Computed values

| Compound | Symmetry | Functional | Atomic volume [Å³/atom] |
|---|---|---|---|
| intermetallic CoAg2Al2 | Fmmm, orthorhombic | DFT-r2SCAN | 15.5 |
| CsIBr2 | R-3m, rhombohedral | DFT-PBEsol | 38.4 |